First-principles data

Q: What does HSE06 on r²SCAN geometries give for an O atom (bonded to 1 In, 1 Ga and 1 Zn at 1.83 to 2.09 Å) (the lower in coupling of 2 such) in amorphous oxide with a metal composition of In:Ga:Zn = 1:3:6 (defect-free, quenched sample 4) (remark: such values missed their lab check; a learned potential made the glass)?
A: The oxygen-17 quadrupolar coupling C_Q is 4.79 MHz.

Q: What does LAK on r²SCAN geometries give for an O atom (bonded to 2 In and 1 Zn; 3.75 Å from the defect) at interstitial H (charge -1; as a hydroxyl; nearest metals Zn at 2.4 Å, Zn at 2.4 Å, Zn at 2.5 Å, In at 2.7 Å and In at 3.0 Å) in amorphous oxide of In and Zn in the atomic ratio 1:1 (remark: such values missed their lab check; a learned potential made the glass; it may ionize in a larger cell; metals trap two of the electrons, and in HSE06 such forms are almost never as stable as charge +1)?
A: The oxygen-17 quadrupolar coupling C_Q is 4.66 MHz.

Task: estimate the HSE06 on r²SCAN geometries result for an O atom (bonded to 1 In, 1 Ga and 2 Zn; 2.82 Å from the defect) at interstitial H (charge -1; as H on metal; nearest metals Zn at 1.7 Å, Zn at 1.7 Å, Zn at 2.4 Å, Zn at 2.5 Å and Zn at 3.0 Å) in InGaZnO₄ quenched into the amorphous state at 270 K ps⁻¹ (remark: such values missed their lab check; a learned potential made the glass; usually not the lowest form at this charge).
Answer: oxygen-17 quadrupolar coupling C_Q 3.77 MHz

Q: What does LAK on r²SCAN geometries give for an O atom (bonded to 1 In and 2 Ga at 1.80 to 2.09 Å) in amorphous oxide with a metal composition of In:Ga:Zn = 1:1:2 (defect-free, quenched sample 2) (remark: such values missed their lab check; a learned potential made the glass)?
A: The oxygen-17 quadrupolar coupling C_Q is 3.44 MHz.

Task: estimate the LAK on r²SCAN geometries result for an O atom (bonded to 1 In and 3 Zn at 1.94 to 2.13 Å) in amorphous oxide with a metal composition of In:Ga:Zn = 1:1:4 (defect-free, quenched sample 1) (remark: such values missed their lab check; a learned potential made the glass).
Answer: oxygen-17 quadrupolar coupling C_Q 3.55 MHz

Q: What does HSE06 on r²SCAN geometries give for an O atom (bonded to 2 Ga and 2 Zn; 3.05 Å from the defect) at an O vacancy holding one H (charge -1; as H on metal; the missing O was bonded to 2 In and 1 Ga; nearest metals In at 2.0 Å, In at 2.3 Å, Ga at 2.4 Å, Ga at 3.0 Å and Zn at 3.5 Å) in amorphous oxide with a metal composition of In:Ga:Zn = 3:1:2 (remark: such values missed their lab check; a learned potential made the glass; metals trap two of the electrons, and in HSE06 such forms are almost never as stable as charge +1)?
A: The oxygen-17 quadrupolar coupling C_Q is -2.53 MHz.

Task: estimate the r2SCAN result for an O atom (bonded to 3 In; to 3 In and 1 Ga without the defect; 3.95 Å from the defect) at an O vacancy (charge 0; the missing O was bonded to 3 In and 1 Ga; nearest metals In at 1.7 Å, In at 2.0 Å, Ga at 2.2 Å, In at 2.7 Å and Ga at 3.3 Å) in amorphous oxide of In and Ga in the atomic ratio 2:1 (remark: such values missed their lab check; a learned potential made the glass; includes a lasting rearrangement of the glass).
Answer: oxygen-17 quadrupolar coupling C_Q -1.53 MHz and η (EFG) 0.37

Q: What does HSE06 on r²SCAN geometries give for an O atom (neighbours Ga at 1.89 Å (which has 5 O), Ga at 2.05 Å (5 O), Ga at 2.07 Å (4 O), Ga at 2.16 Å (5 O); 3.45 Å from the defect) at an O vacancy (charge +2; the missing O was bonded to 3 Ga; nearest metals Ga at 2.4 Å, Ga at 2.5 Å, Ga at 2.6 Å, Ga at 3.5 Å and Ga at 3.5 Å) in a-Ga₂O₃ (remark: such values missed their lab check; a learned potential made the glass; includes a lasting rearrangement of the glass)?
A: The oxygen-17 quadrupolar coupling C_Q is 3.66 MHz and the η (EFG) is 0.87.

Q: What does LAK on r²SCAN geometries give for an O atom (bonded to 3 In and 1 Zn; 2.81 Å from the defect) at an O vacancy holding one H (charge +1; as H on metal; the missing O was bonded to 2 In and 2 Zn; nearest metals Zn at 2.0 Å, In at 2.1 Å, In at 2.4 Å, Zn at 2.6 Å and Zn at 3.1 Å) in amorphous oxide with a metal composition of In:Ga:Zn = 3:1:1 (remark: such values missed their lab check; a learned potential made the glass)?
A: The oxygen-17 quadrupolar coupling C_Q is 2.16 MHz.

Task: estimate the r²SCAN with semicore states result for an O atom (bonded to 3 Ga at 1.85 to 1.90 Å) in amorphous oxide of Ga and Zn in the atomic ratio 5:1 (defect-free, quenched sample 2) (remark: such values missed their lab check; a learned potential made the glass).
Answer: oxygen-17 quadrupolar coupling C_Q 3.95 MHz

Q: What does LAK on r²SCAN geometries give for an O atom (bonded to 3 In and 1 Zn; 3.88 Å from the defect) at interstitial H (charge -1; as H on metal; nearest metals Zn at 1.5 Å, In at 2.2 Å, Zn at 2.5 Å, In at 2.6 Å and Zn at 2.8 Å) in amorphous oxide of In and Zn in the atomic ratio 1:2 (remark: such values missed their lab check; a learned potential made the glass; usually not the lowest form at this charge; includes a lasting rearrangement of the glass)?
A: The oxygen-17 quadrupolar coupling C_Q is 3.33 MHz.

Q: What does LAK on r²SCAN geometries give for an O atom (bonded to 3 Ga; 3.31 Å from the defect) at an O vacancy holding one H (charge +1; as H on metal; the missing O was bonded to 2 Ga and 1 Zn; nearest metals Ga at 1.7 Å, Zn at 1.9 Å, Ga at 2.1 Å, Ga at 2.9 Å and In at 3.5 Å) in amorphous oxide with a metal composition of In:Ga:Zn = 1:3:2 (remark: such values missed their lab check; a learned potential made the glass)?
A: The oxygen-17 quadrupolar coupling C_Q is 5.83 MHz.